1. triclinic Cd2CP2O6Cl2·5H2O (P-1): r2SCAN+rVV10 shifted to the HSE06 gap n_∞ 1.64, electronic contribution to the dielectric constant 2.70, refractive index at 589 nm 1.66, long-wavelength Δn 0.072, double refraction for 589 nm light 0.077, Abbe value 58
2. Ba4NiRe2O12 (R-3m): r2SCAN+U 5p orbital population per Ba atom (occupied states) 5.9, Ba 5p-band center vs. VBM (occupied states) -10.32 eV, 3d orbital population per Ni atom (occupied states) 8.2, Ni 3d-band center vs. VBM (occupied states) -2.56 eV, 5d orbital population per Re atom (occupied states) 3.8, Re 5d-band center vs. VBM (occupied states) -4.74 eV
3. orthorhombic Ni3InAs (Pbcm): DFT (r2SCAN) 4s orbital population per As atom (occupied states) 1.6, normalized first moment of the occupied As 4s projected density of states about E_F -12.51 eV, 4p orbital population per As atom (occupied states) 3.7, normalized first moment of the occupied As 4p projected density of states about E_F -5.25 eV
4. rhombohedral Pb2PoS (R-3m): r2SCAN+rVV10 effective mass of electrons 0.14 mₑ
5. tetragonal CuMg2F6 (P42/mnm): r2SCAN+U calculated band gap E_g 2.9 eV
6. orthorhombic Co2OF3 (Cmcm): r2SCAN+U average Bader volume of Co 8.5 Å³, average Bader volume of O 12.8 Å³, average Bader volume of F 12.2 Å³
7. hexagonal BaNiCuSi (P-6m2): DFT (r2SCAN) nearest-neighbour bond length d(Ni–Si) 2.37 Å, nearest-neighbour bond length d(Cu–Si) 2.40 Å, nearest-neighbour bond length d(Ba–Ni) 3.10 Å, nearest-neighbour bond length d(Ba–Cu) 3.16 Å
8. Sr2MnN2 (C2/m): DFT (r2SCAN) elastic modulus c44 30.7 GPa, elastic modulus c55 34.8 GPa, elastic modulus c66 34.2 GPa, elastic modulus c15 6.2 GPa, elastic modulus c25 -1.3 GPa, elastic modulus c35 9.5 GPa
9. orthorhombic Pd3Ag5 (Cmmm): DFT (r2SCAN) shear modulus of elasticity 37.7 GPa, Young's modulus 103 GPa, Poisson's ratio 0.37, density 10.9 g/cm3, bulk modulus −V(∂P/∂V) 130 GPa, universal anisotropy index (5G_V/G_R + K_V/K_R − 6) 1.9
10. cubic MoMn5 (F-43m): DFT (r2SCAN) ⟨q_Bader⟩(Mo) 0.12 e, ⟨q_Bader⟩(Mn) -0.02 e
11. Tl2HgPuSe4 (P2/m): r2SCAN+rVV10 nearest-neighbour bond length d(Hg–Se) 2.83 Å, nearest-neighbour bond length d(Pu–Se) 2.84 Å, nearest-neighbour bond length d(Tl–Se) 3.16 Å
12. monoclinic Na2HfGeSe4 (P2/m): r2SCAN shifted to the HSE06 gap calculated optical absorption onset relative to E_g 1.03 eV, direct absorption onset at α = 10 μm⁻¹ 2.21 eV, direct-transition absorption coefficient α(589 nm) 4.3 per μm, ideal solar cell efficiency η (thickness L = 0.5 μm, direct absorption) 11.3 %